| crystal | space group | system | method | remark | result |
|---|---|---|---|---|---|
| bare Ir(111) surface | - | ordered monolayer of the sulfonic acid C8H18O3S (R-SO3H → RSO3* + ½ H2, R = octyl), coverage 5.24 molecules nm⁻², 1 per surface cell | rev-vdW-DF2 | - | total number of gauche linkages in the tails 0 per cell; average number of bonds formed with the substrate 3 per molecule; average O–Ir bond length (molecule–surface) 2.27 Å |
| Mo | Im-3m, No. 229 | cleavage along a (100) plane doped with Mg at Mo sites, 2.52 Mg atoms/nm² (1 per 4 primitive surface cells), charge-neutral supercell, cleaved between atomic layers 1.58 Å apart | r²SCAN | this method missed its lab check; r2SCAN probably overstates the clean faces' magnetism | segregation energy per Mg atom from the bulk to the relaxed fracture surface (negative for an embrittler) -2.29 eV; change in relaxed work of separation ΔW_sep/W_sep,0 relative to the pure crystal -13.6 % |
| amorphous In-Ga-Zn oxide (In:Ga:Zn = 1:4:1) | - | O atom (bonded to 3 Ga; 2.74 Å from the defect) at an O vacancy (charge 0; the missing O was bonded to 2 Ga and 1 Zn; nearest metals Zn at 1.3 Å, Ga at 1.5 Å, Ga at 2.9 Å, Ga at 3.2 Å and Ga at 3.3 Å) | r²SCAN | not checked against measurements; a learned potential made the glass; with the core hole its sign may differ | initial-state chemical shift of the O 1s binding energy from its mean in the defect-free film 0.59 eV; initial-state O 1s core-level shift (CLS) from the same atom's binding energy in the pristine structure -0.23 eV |
| O-precovered W(110) (θ_O = 0.5 ML, 2×1, threefold hollows) after Cl adsorption to a coverage of 3.5 nm⁻² | - | removal of one surface atom as WO2Cl2(g), periodic surface cell, 1.13 nm² in area | RPBE//r2SCAN+rVV10 | not checked against measurements; an upper bound | minimum removal energy over the sites sampled, any ligands coming from the surface 5.09 eV |